1. BeO(10-10) grown on rhombohedral InSe(0001): r2SCAN+rVV10 work of separation (WoS) 0.285 J m-2, shortest nearest-neighbor distance across the interface 3.11 Å, potential step due to the interface dipole -0.0176 eV
2. bilayer with MoSe2 on top of Mo0.75W0.25Te2: HSE06 with r2SCAN's spin-orbit shift calculated band gap of Mo0.75W0.25Te2 1.33 eV, calculated band gap of MoSe2 1.79 eV
3. Si(100)–Hf interface: r2SCAN with HSE06 band edges n-type Schottky barrier height 0.117 eV, p-type Schottky barrier height 1.00 eV; vs experimental value: Hf on Si: Schottky barrier for electrons 0.58 eV (300 K, n-type; average where reported values spread), Schottky barrier for holes 0.69 eV (p-type Si, polycrystalline metal, photoresponse)
4. a-Ge0.9Si0.1O1.22N0.52/GaN stack: dielectric-dependent PBE0 (remark: a learned potential made the glass) calculated band gap of the dielectric 4.81 eV
5. strontium dialuminate [C2/c]: r2SCAN+rVV10 adhesion energy per unit area on Ag(111) calculated with r2SCAN+rVV10 0.65 J m-2, interface energy with Ag(111) (r2SCAN+rVV10) 2.12 J m-2, wetting ratio Wad/2γ with Ag(111) (r²SCAN+rVV10) 0.28
6. Ir(111) on MgO(001) (rock salt structure): r2SCAN+rVV10 (remark: this method failed a lab check: a work of adhesion's change between two substrates) interfacial cleavage energy 0.870 J m-2, metal–substrate work of adhesion Wa (not exceeding 2σ_metal) 0.866 J m-2, contact angle 135 deg
7. monoclinic Al2O3(100)/RuP2(101) heterojunction: r2SCAN+rVV10 with HSE06 band edges valence band step from RuP2 to Al2O3 -3.04 eV, conduction band step from RuP2 to Al2O3 2.55 eV
8. GdGaO3(100)/BaZrO3(110) heterojunction: r2SCAN+rVV10 with HSE06 band edges (remark: 4f levels left out) valence band step from BaZrO3 to GdGaO3 -0.379 eV, conduction band step from BaZrO3 to GdGaO3 0.766 eV